{"formula": "2H-filled V_O in a-InGaZnO₄ (cooled at 3 K/ps)", "case": "mean over sites", "xc": "HISS", "remark": "a learned potential made the glass; not checked against measurements; in r2SCAN it would probably ionise first at some sites", "easiest single-hop barrier for hydrogen migration among the metal cations, charge state 0 [eV]": 0.90, "lowest single-step barrier from two metal-bound H atoms to one metal-bound H and a hydroxyl in charge state 0 [eV]": 1.55, "minimum single-hop activation energy for 2 M–H → H₂ (q = 0) [eV]": 1.45}